DFT results

We ran r2SCAN on VN (Fm-3m) (in tension along [110], other stresses relaxed) (remark: in r2SCAN the structure is unstable, or nearly so, even before it's strained) and found that its V-N bond length (most elongated bond of this type) under a tensile strain of 27.5% is 2.284 Å, its V-N bond length (most elongated bond of this type) under a tensile strain of 30% is 2.314 Å, its V-N bond length (most elongated bond of this type) under a tensile strain of 32.5% is 2.345 Å, its V-N bond length (most elongated bond of this type) under a tensile strain of 35% is 2.376 Å, its V-N bond length (most elongated bond of this type) under a tensile strain of 37.5% is 2.407 Å and its V-N bond length (most elongated bond of this type) under a tensile strain of 40% is 2.439 Å.